With DFT (PBEsol), we obtain for a stack of monoclinic HfO2(010) between TiN(001) electrodes with 7.5 more O per nm² (the stack's interface 2) (remark: one small model of the interface; the same calculation in HSE06 failed its lab check) an electron barrier from the Fermi level to the oxide's CBM of 1.68 eV.